First-principles data

SiH₂I₂/monolayer MoS₂, freestanding, non-dissociative adsorption, θ = 0.72 nm⁻² by ωB97M-V//r2SCAN+rVV10 (remark: not checked against measurements) → adsorption energy (negative if bound) -0.55 eV